Calculated properties

Formula & Space group & Theory & Result \\
\hline
CuC10N3H9Cl2 & C2 & r2SCAN+rVV10 & phonon free energy F$_{ph}$(50 K) 197 meV/atom; phonon free energy F$_{ph}$(100 K) 195 meV/atom; phonon free energy F$_{ph}$(200 K) 189 meV/atom; phonon free energy F$_{ph}$(298 K) 179 meV/atom; phonon free energy F$_{ph}$(600 K) 127 meV/atom; phonon free energy F$_{ph}$(1000 K) 21 meV/atom \\
NdRuSi$_{2}$ & #11 & r2SCAN meta-GGA & critical temperature T$_{c}$ (Coulomb pseudopotential μ* = 0.10, 4f moments excluded) 2.0 K; critical temperature T$_{c}$ (Coulomb pseudopotential μ* = 0.16, 4f moments excluded) 0.54 K \\